* Ba2SbTaO6 (space group P4/mmm): PET-OMat-S (machine-learned potential) atomic volume 16 Å³/atom
* BaSrTi2O6 (space group Fm-3m, #225), -4.5% biaxial strain in the (001) plane: GLLB-SC theoretical band gap Eg 3.7 eV [experimental value: Ba0.5Sr0.5TiO3 (alloy, Pm-3m): optical gap = 3.96 eV (film)]